{"compound": "tetragonal (P42/nmc) Hf0.5Zr0.5O2 doped with 12.5 at.% Ti (cation basis)", "system": "clamped to the polar phase's (111) plane at +2% biaxial strain, in its own lowest orientation, one quasi-random Hf14Zr14Ti4O64 cell", "method": "GGA-PBEsol", "remark": "the same calculation in r2SCAN+rVV10 missed its lab check; the tetragonal cell is distorted, and is tetragonal only on average", "energy relative to the polar Pca21 film [meV per formula unit]": 7.0}
{"compound": "[Ru(HO2)3(H2O)3]⁺ cation in water", "system": "distorted octahedral, singlet, ligand bound by 3 O, protonated at O ×3; ligand, in any protonation state: peroxide", "method": "B3LYP-D4/C-PCM with no outer waters", "remark": "a structure keeps a stray imaginary mode", "highest harmonic wavenumber [cm-1]": 3807}